compound & space group & method & remark & enthalpy of formation [eV atom⁻¹] \\
\hline
YScCuAg & F-43m & rSCAN & - & -0.26 \\
MgPb4S4Se & C2/m & r2SCAN+rVV10 & - & -0.88 \\
Li2HgPbTe4 & I-42m & r2SCAN+SOC & - & -0.52 \\
LaSb2O4Cl & P4/mmm & GGA-PBEsol & - & -2.08 \\
MgV2Rh3 & P4/mmm & PET-OMat-S (machine-learned potential) & - & -0.42 \\
MoTaNbC3 & P4mm & HSE & - & -0.41 \\
ordered In0.6Al0.4P & I-4m2 & GGA-PBEsol & - & -0.34 \\
AcKSe2 & R-3m & r²SCAN & - & -2.11 \\
Sc2SbBi & P63/mmc & r²SCAN & - & -1.01 \\
ordered Cs0.5Rb1.5Te & P-4m2 & r2SCAN+D3(BJ) & doubtful: it includes the strain energy of another functional's geometry & -1.21 \\
AgAlSnTe2S2 & C2 & GGA-PBEsol & - & -0.38 \\
WPt & P-1 & HSE & doubtful: it includes the strain energy of another functional's geometry & -0.18 \\